r2SCAN+rVV10 run on monolayer of GeS isostructural with SnS, non-polar counterpart constrained to the polar unit cell, with -4% strain applied biaxially (remark: not checked against measurements; the gap closes away from the polar form, so it's sensitive to the k-mesh) finished: total energy with respect to the polar structure = 671.71 meV per 4-atom cell